With PW91, we obtain for GaAlB2N4 in P1 (P1 order with 54% unlike pairs) an E_rel (reference: Cm ordering, 54% unlike pairs) of -49.27 meV/atom.